DFT results

[r²SCAN on HSE06 geometries] baddeleyite-type HfO₂, Nb_Hf-Sn_Hf pair, charge 0, spin 1/2, about C1 symmetry, nucleus: Hf with 7 O at 2.03 to 2.25 Å, 3.28 Å from the atom with the most spin (remark: hardly checked against measurements for such a metal; the isotropic part lacks core polarization): isotropic ¹⁷⁷Hf hyperfine coupling a = 5.70 MHz, axial ¹⁷⁷Hf hyperfine coupling b (A∥ = a + 2b) = 0.28 MHz